Calculated properties

Q: What does rev-vdW-DF2 give for SiCl₂OH(ads) → SiClOH(ads) + Cl(ads) on Si-terminated tetragonal MoSi₂(112) (remark: the saddle has no imaginary mode on a rigid slab)?
A: The breaking Si-Cl bond distance at the TS is 2.63 Å, the total net Bader charge of the adsorbed species in the TS geometry is -0.62 e and the ΔZPE‡ (forward) is -0.02 eV.

Q: What does PBE0-D3(BJ)//ωB97X-D3(BJ) give for the gas-phase ion-pair formation e⁻ + AlH(NEtMe2) → Al(NEtMe2)⁺ + H⁻ + e⁻ (remark: not checked against measurements)?
A: The thermochemical threshold at 0 K is 7.02 eV.

Q: What does HISS give for a Si dangling bond (backed by two Si and one O) near the interface of SiO2 on Si(001) (model 3) (at a depth of 0.8 Å in the Si from interface 2) (remark: one site in one model; one charge is only metastable; the same calculation in HSE06 failed its lab check)?
A: The E(0/-1) − EV, with EV of Si is 1.72 eV.

Q: What does PBE0-D3(BJ)/SMD//B3LYP-D4 give for the wet-etch step in which NH₃ in water breaks the Si-Ge bond of the SiGe cluster model Si(GeH₃)(OH)₂-GeH₃ (associative attack at 1 molar etchant, with 3 more water molecules included explicitly) (remark: this method missed its lab check)?
A: The Gibbs free energy of association of the separated reactants into the reactant complex at 25 °C is 11.9 kJ mol⁻¹, the Gibbs free energy of the first transition state (Si-N bond formation) relative to the separated reactants at 25 °C is 49.1 kJ mol⁻¹, the ΔG for forming the first intermediate, an adduct, from the separate reactants at 25 °C is 44.4 kJ mol⁻¹, the Gibbs free energy change at 25 °C from the separated reactants to the second intermediate, with the bond broken and a new group bonded to the central atom is 67.1 kJ mol⁻¹, the ΔG(separated reactants → H-transfer TS3) at 25 °C is 68.3 kJ mol⁻¹ and the G(product complex) − G(separated reactants) at 25 °C is -24.7 kJ mol⁻¹.

Q: What does ωB97M-V//ωB97X-D3(BJ) give for the gas-phase dissociative electron attachment e⁻ + SiCl(NMe2)3 → SiCl(NMe2)2 + NMe2⁻ (remark: not checked against measurements)?
A: The thermochemical threshold at 0 K is 3.82 eV.

Task: estimate the r2SCAN result for an O atom (bonded to 2 In and 2 Zn; 3.17 Å from the defect) at an O vacancy (charge 0; the missing O was bonded to 2 In and 2 Zn; nearest metals Zn at 1.7 Å, In at 1.8 Å, In at 2.5 Å, Zn at 2.6 Å and Zn at 3.5 Å) in amorphous indium gallium zinc oxide with an atomic ratio of In:Ga:Zn = 1:1:2 (remark: such values missed their lab check; a learned potential made the glass; the sign means little, as η is near 1).
Answer: ¹⁷O QCC (C_Q) -0.99 MHz and η (EFG) 0.90

Task: estimate the r²SCAN+rVV10//rev-vdW-DF2 result for breakdown of CHCHO already adsorbed on rhodium (211) into HCO* and CH* (remark: not checked against measurements; the slab's lower magnetic state isn't used).
Answer: reaction energy E_rxn, non-interacting separate adsorbates -0.71 eV

Q: What does rev-vdW-DF2 give for the reaction SiCl3CH2CHCH2* → SiCl2CH2CHCH2* + Cl* on Ni/Si-terminated NiSi(111) (remark: not checked against measurements)?
A: The reaction energy E_rxn, non-interacting separate adsorbates is -1.20 eV.